According to r²SCAN-D4//ωB97X-D3(BJ), the reactant complex of the gas-phase insertion ScCl3 + SiCl2 → Sc(SiCl3)Cl2 (singlet) (remark: not checked against measurements) has an enthalpy at 298 K relative to the separated reactants of -124.6 kJ/mol.

At the scalar-relativistic r²SCAN level, the isolated neutral Zr–Hg diatomic system (best candidate found for the electronic ground state) shows a highest occupied orbital energy (0.35 Å apart) of -2.36 eV, a highest occupied orbital energy (0.4 Å apart) of -2.60 eV, a highest occupied orbital energy (0.45 Å apart) of -2.78 eV, a highest occupied orbital energy (0.5 Å apart) of -3.01 eV, a highest occupied orbital energy (0.6 Å apart) of -3.24 eV and a highest occupied orbital energy (0.7 Å apart) of -3.21 eV.

According to HSE06+D3(BJ), a vacant O site near the amorphous HfO₂/monolayer WS₂ interface (1.1 Å inside amorphous HfO₂ from interface 1, site coordinated by 2 Hf, Fermi level at the valence band maximum of single-layer WS₂, relative to O₂ molecules) (remark: one site in one model; not checked against measurements) has a formation energy (charge +1) of 3.51 eV.

At the DFT-HSE06 level, a vacant O site near the interface of SiO₂ on Si₃N₄ (d = 5.2 Å from interface 2 into a-SiO₂, local coordination 2 × Si) (remark: one site in one model; not converged with the cell's size; this method missed its lab check; includes rebonding) shows a mass-weighted displacement ΔQ between the charge states (+2/0) of 12.7 amu^½ Å.

According to DFT-HSE06, La_Zr in monoclinic zirconium dioxide [P2₁/c] (charge +1, spin 1, about C1 symmetry, nucleus: Zr with 7 O at 2.01 to 2.35 Å, 2.13 Å from the atom with the most spin) (remark: a lower, rearranged state exists) has a quadrupole coupling eQVzz/h of ⁹¹Zr of -43.5 MHz, a field-gradient asymmetry η of 0.12, a net spin on the atom (in its Voronoi cell) of -0.015 electrons, a net s spin on the atom (in its PAW sphere) of -0.003 electrons and a net d spin on the atom (in its PAW sphere) of -0.011 electrons.

According to scalar-relativistic MP2, the isolated neutral Mn–Br diatomic system (lowest potential curve found, separated-atom asymptote set to zero) (remark: not checked against measurements) has an interaction energy (0.9 Å apart) of 178.4 eV, an interaction energy (1.1 Å apart) of 69.86 eV, an interaction energy (1.2 Å apart) of 44.95 eV, an interaction energy (1.3 Å apart) of 28.14 eV, an interaction energy (1.4 Å apart) of 17.21 eV and an interaction energy (1.5 Å apart) of 9.998 eV.

At the DFT-r2SCAN level, a Ga atom (bonded to 4 O; to 5 O without the defect; 2.75 Å from the defect) at interstitial H (charge -1; as H on metal; nearest metals In at 1.9 Å, In at 1.9 Å, Ga at 2.7 Å, Ga at 2.8 Å and Ga at 3.3 Å) in amorphous In-Ga oxide (In:Ga = 1:2) (remark: not checked against measurements; a learned potential made the glass; usually not the lowest form at this charge; without the cell's charged background, about 0.2 eV higher per unit of positive charge; with the core hole its sign may differ) shows an initial-state Ga 1s binding-energy shift (relative to its element's mean in the defect-free film) of 0.11 eV and an initial-state Ga 1s binding-energy shift (relative to the same atom without the defect) of 0.58 eV.

At the r²SCAN+rVV10 level, the band of the O-H stretch of hydrogen-bonded OH bonded to Si (the 3rd highest in wavenumber of 3 such; one mode per cell) at the reacting site after the step O-H* + SiMe2(NMe2)2 → O-SiMe(NMe2)2* + CH4 on amorphous SiO₂ slab bearing 4.1 OH per square nanometer of surface (simulation cell of 1.5 nm²) (remark: not checked against measurements; one small patch, and a learned potential made the glass; the product may have lower forms) shows an infrared intensity (per cell, field normal to the surface) of 490 km/mol.